First-principles data

* stack of monoclinic ZrO2(001) on amorphous SiO2, interface ID: 1: TASK (remark: one small model of the interface; the same calculation in HSE06 missed its lab check) valence band offset (VBM of monoclinic ZrO2 less that of amorphous SiO2) 0.45 eV, conduction band offset (CBM of amorphous SiO2 less that of monoclinic ZrO2) 3.14 eV
* HfO2 deposited on Ge(001), interface 2, the lower (001) face of Ge against HfO2: TASK (remark: one small model of the interface; the same calculation in HSE06 missed its lab check) ΔEV = EV(Ge) − EV(a-HfO2) 1.36 eV, ΔEC = EC(a-HfO2) − EC(Ge) 3.23 eV
* a stack of HfSiO4 on Si(001), interface 2, the lower (001) face of Si against HfSiO4: HSE06 (remark: one small model of the interface; this method missed its lab check) ΔEV = EV(Si) − EV(a-HfSiO4) 3.34 eV, ΔEC = EC(a-HfSiO4) − EC(Si) 1.44 eV
* monolayer H-MoTe2 on a polar monolayer of CuInP2S6, √3×√3 on 1×1 cells, rotated by 30°, the polar layer strained to fit, the polar layer's dipole away from H-MoTe2, which lies on its side without the Cu: rev-vdW-DF2 (remark: not checked against measurements) valence band offset (H-MoTe2's edge minus the polar layer's) 1.250 eV, valence band edge of H-MoTe2 relative to the vacuum below the polar layer -4.758 eV, conduction band offset (H-MoTe2's edge minus the polar layer's) 0.749 eV, conduction band edge of H-MoTe2 relative to the vacuum below the polar layer -3.603 eV
* Bi2Se3 monolayer on a polar α-In2Se3 monolayer, 1×1 on 1×1 supercell, polar layer strained to match, polarization pointing away from Bi2Se3, which sits on the sixfold-coordinated side: r2SCAN+rVV10 (remark: not checked against measurements) Ev(Bi2Se3) − Ev(polar layer) 0.577 eV, Bi2Se3 VB edge position relative to E_vac below the polar layer -4.960 eV, CB offset of Bi2Se3 measured from the polar layer's CB edge 0.522 eV, lowest conduction-band energy of Bi2Se3 referred to the vacuum on the polar-layer side of the heterostructure -3.794 eV
* monolayer GaS supported by a polar CuInP2S6 monolayer, √3×√3 overlayer rotated by 30° on a 1×1 polar layer strained to match it, the polar layer's out-of-plane polarization pointing away from GaS, which sits on the face lacking Cu: optB86b-vdW (remark: not checked against measurements) Ev(GaS) − Ev(polar layer) 0.158 eV, GaS VB edge position relative to E_vac below the polar layer -5.915 eV, CB offset of GaS measured from the polar layer's CB edge 1.136 eV, lowest conduction-band energy of GaS referred to the vacuum on the polar-layer side of the heterostructure -3.474 eV
* stack of Al2O3 on 4H-SiC(0001), interface 2, the C face, (000-1), of 4H-SiC against Al2O3: r²SCAN (remark: one small model of the interface; the same calculation in HSE06 missed its lab check) valence band offset (VBM of 4H-SiC less that of amorphous Al2O3) 2.01 eV, conduction band offset (CBM of amorphous Al2O3 less that of 4H-SiC) -0.24 eV
* a stack of Al2O3 on In-terminated InP(001), interface 1, the upper cation-terminated (001) face of InP against Al2O3: HISS (remark: one small model of the interface; the same calculation in HSE06 missed its lab check) valence-band offset between InP and amorphous Al2O3, positive when the InP VBM is higher 2.18 eV, conduction band offset, EC(a-Al2O3) − EC(InP) 2.63 eV
* stack of HfO2 on In-terminated InAs(001), interface 1, the upper cation-terminated (001) face of InAs against HfO2: HSE06 (remark: one small model of the interface; this method missed its lab check) valence-band offset between InAs and amorphous HfO2, positive when the InAs VBM is higher 2.46 eV, conduction band offset, EC(a-HfO2) − EC(InAs) 2.85 eV
* monolayer WS2 supported by a polar CuBiP2S6 monolayer, 2×2 on 1×1 supercell, polar layer strained to match, polarization pointing away from WS2, which sits on the Cu-free side: optB86b-vdW (remark: not checked against measurements) Ev(WS2) − Ev(polar layer) 0.507 eV, WS2 VB edge position relative to E_vac below the polar layer -5.579 eV, CB offset of WS2 measured from the polar layer's CB edge 0.389 eV, lowest conduction-band energy of WS2 referred to the vacuum on the polar-layer side of the heterostructure -3.688 eV
* Al2O3 deposited on Si(001), interface 2, the lower (001) face of Si against Al2O3: r²SCAN (remark: one small model of the interface; the same calculation in HSE06 missed its lab check) ΔEV = EV(Si) − EV(a-Al2O3) 2.83 eV, ΔEC = EC(a-Al2O3) − EC(Si) 0.78 eV
* a stack of amorphous Al2O3 on amorphous InGa3Zn2O8, interface 1: TASK (remark: one small model of the interface; the same calculation in HSE06 missed its lab check) valence band maximum of amorphous InGa3Zn2O8 relative to that of amorphous Al2O3 -0.15 eV, conduction band offset, EC(a-Al2O3) − EC(a-InGa3Zn2O8) 3.56 eV
* stack of orthorhombic Hf0.5Zr0.5O2(100) on amorphous Al2O3, interface ID: 1: HISS (remark: one small model of the interface; the same calculation in HSE06 missed its lab check) valence band offset (VBM of orthorhombic Hf0.5Zr0.5O2 less that of amorphous Al2O3) -0.33 eV, conduction band offset (CBM of amorphous Al2O3 less that of orthorhombic Hf0.5Zr0.5O2) 0.39 eV
* stack of HfO2 on In-terminated InP(001), interface 1, the upper cation-terminated (001) face of InP against HfO2: r²SCAN (remark: one small model of the interface; the same calculation in HSE06 missed its lab check) valence-band offset between InP and amorphous HfO2, positive when the InP VBM is higher 1.28 eV, conduction band offset, EC(a-HfO2) − EC(InP) 2.17 eV
* stack of SiO2 on Si3N4 (model 2), interface ID: 2: r²SCAN (remark: one small model of the interface; the same calculation in HSE06 missed its lab check) valence band maximum of amorphous Si3N4 relative to that of amorphous SiO2 2.38 eV, conduction band offset, EC(a-SiO2) − EC(a-Si3N4) 0.43 eV
* stack of pseudomorphic Ge on Si(001), interface ID: 2: TASK (remark: the same calculation in HSE06 missed its lab check) valence band offset (VBM of Ge less that of Si) 0.94 eV
* monolayer H-WTe2 on a polar monolayer of α-In2Se3, 2×2 on √3×√3 cells, rotated by 30°, the polar layer strained to fit, the polar layer's dipole away from H-WTe2, which lies on its sixfold side: rev-vdW-DF2 (remark: not checked against measurements; rough, as the gap is nearly or fully closed) valence band offset (H-WTe2's edge minus the polar layer's) 1.103 eV, valence band edge of H-WTe2 relative to the vacuum below the polar layer -4.341 eV, conduction band offset (H-WTe2's edge minus the polar layer's) 1.298 eV, conduction band edge of H-WTe2 relative to the vacuum below the polar layer -3.204 eV
* stack of HfO2 on GaN(0001), interface 1, GaN with Ga polarity, (0001) plane, adjoining HfO2: HISS (remark: one small model of the interface; the same calculation in HSE06 missed its lab check) valence-band offset between GaN and amorphous HfO2, positive when the GaN VBM is higher 1.23 eV, conduction band offset, EC(a-HfO2) − EC(GaN) 1.07 eV
* coherently strained In0.5Ga0.5As on InP(001), interface ID: 2: r²SCAN (remark: the alloy is an ordered stand-in; the same calculation in HSE06 missed its lab check) valence band offset (VBM of In0.5Ga0.5As less that of InP) 0.42 eV
* stack of nitrided GeO2 on Ge(001), interface ID: 1: HSE06 (remark: one small model of the interface; this method missed its lab check) ΔEV = EV(Ge) − EV(a-GeO2) 3.50 eV, ΔEC = EC(a-GeO2) − EC(Ge) 1.02 eV
* stack of HfO2/SiO2 on Si0.75Ge0.25(001) strained to Si, interface 3, the second interface of SiO2 with HfO2: HISS (remark: one small model of the interface; the alloy is an ordered stand-in; the same calculation in HSE06 missed its lab check) valence band maximum of amorphous SiO2 relative to that of amorphous HfO2 -0.76 eV, conduction band offset, EC(a-HfO2) − EC(a-SiO2) -1.43 eV
* PtS2 monolayer on a polar α-In2Se3 monolayer, 2×2 overlayer on a (√3×√3)R30° polar substrate strained to fit, tetrahedral side up, substrate P↑ (toward PtS2): HSE06 on r2SCAN+rVV10 geometries (remark: not checked against measurements) Ev(PtS2) − Ev(polar layer) -1.217 eV, PtS2 VB edge position relative to E_vac below the polar layer -8.234 eV, CB offset of PtS2 measured from the polar layer's CB edge -0.279 eV, lowest conduction-band energy of PtS2 referred to the vacuum on the polar-layer side of the heterostructure -5.697 eV